First-principles data

tetragonal Ni5S4 (space group No. 121) was studied in r²SCAN, where its average volume per atom equals 14 Å³/atom.
Within r²SCAN+U, tetragonal ZrVO4 (space group No. 88) is found to have a slope of Eg versus pressure of -10.0 meV/GPa, a computed band-gap deformation potential dE_g/d ln V of 2.09 eV, a computed hydrostatic deformation potential of the lowest direct gap (dE/d ln V) of 2.09 eV, a logarithmic volume derivative of the magnetic moment of 0.22 and a hydrostatic bulk modulus of 210 GPa.
Within r²SCAN+U, triclinic CsIn2MoF8 (space group No. 2) is found to have a me* at 10° from the ab-plane normal of 0.82 m_e, an effective mass mn* for electrons 7° away from the a axis of 1.5 m_e and a conduction-band effective mass 18° off the ac-plane normal of 2.7 m_e.
monoclinic SrCuSbSe3 (space group No. 11) was studied in r²SCAN+rVV10, where its single-crystal elastic constant C44 equals 20.8 GPa, its single-crystal elastic constant C55 equals 21.5 GPa, its single-crystal elastic constant C66 equals 42.7 GPa, its single-crystal elastic constant C15 equals -3.7 GPa, its single-crystal elastic constant C25 equals -2.2 GPa and its single-crystal elastic constant C35 equals -0.7 GPa.
C13H19Cl2NO (space group P-1) was studied in r²SCAN+rVV10 shifted to the HSE06 gap, where its refractive index extrapolated to infinite wavelength equals 1.70, its electronic contribution to the dielectric constant equals 2.87, its n at 589 nm equals 1.73, its birefringence Δn at long wavelengths equals 0.222, its Δn at 589 nm equals 0.255 and its νd equals 27.
trigonal Ba2SrSi6O12N2 (space group No. 147) was studied in r²SCAN, where its principal component of the electric field gradient at the barium site equals 4.61 ×10²¹ V/m², its (Vxx − Vyy)/Vzz at the Ba site equals 0.00, its unsigned quadrupole coupling constant (QCC) of Ba equals 26.3 MHz, its highest-frequency Ba NQR line equals 13.1 MHz, its principal component of the electric field gradient at the strontium site equals 10.6 ×10²¹ V/m² and its (Vxx − Vyy)/Vzz at the Sr site equals 0.00.
Within HSE, monoclinic LiRuF5 (space group No. 15) is found to have a computed band gap of 2.7 eV.
Within r²SCAN, CaCuAu4Ga2 (space group R-3m) is found to have an imaginary part of the interband dielectric function at 0.5 eV of 66, an imaginary part of the interband dielectric function at 0.75 eV of 36, an imaginary part of the interband dielectric function at 1 eV of 31, an imaginary part of the interband dielectric function at 1.25 eV of 27, an imaginary part of the interband dielectric function at 1.5 eV of 22 and an imaginary part of the interband dielectric function at 2 eV of 15.
Mg8Rh2Cu (space group C2/m) was studied in r²SCAN, where its shortest Mg–Rh distance equals 2.66 Å and its shortest Mg–Cu distance equals 2.73 Å.
Within r²SCAN, orthorhombic BiMg2O2(AsO4) (space group No. 63) is found to have an electron effective mass m* of 0.88 m_e.
Sc3ZrRh (space group C2/m) was studied in r²SCAN, where its shortest Sc–Rh distance equals 2.69 Å and its nearest-neighbour spacing d(Zr–Zr) equals 3.08 Å.
Within r²SCAN, EuPdPtAl2 (space group P4/nmm) is found to have a DOS at EF of 0.71 per eV per atom.